TaRuCo2 in P4/mmm, +2.4% uniaxial strain along [100], other dimensions held / BEEF-vdW / calculated band gap 0.00 eV
KAlSeS in P-1, P-1 order with 43% unlike pairs / LDA (remark: doubtful: it includes the strain energy of another functional's geometry) / energy relative to the C2 order -1.354 meV/atom
Mg2GeSiO6 in Cc, -1.2% uniaxial strain along [001] / rigid-ion Morse (force field) (remark: doubtful: this method may have relaxed the cell to another structure than the given one) / energy relative to the unstrained cell 0.680 meV/atom / uniaxial stress, positive in tension -1.423 GPa
Cs2NbBr6 in C2/m / GGA-PBEsol / volume 33.4 Å³ per atom